Simulation summary

Crystal & Space group & System & Functional & Result & observed \\
\hline
orthorhombic BN (boron nitride) & Fmm2 & neutral V$_{B}$, 24-atom cell & GGA-PBE & computed widest gap in the density of states around E$_{F}$ 1.956 eV; computed gap between the highest occupied and lowest unoccupied levels 0.000 eV & undoped BN (phase not stated): band gap = 5.9 eV (298 K) \\
InGa2P3 & P3m1 & Zn substituting for Ga (site 1 of 2), 1 in 8 & SevenNet-0+D3(BJ) (machine-learned potential) & ΔE$_{sub}$ 0.5 eV & - \\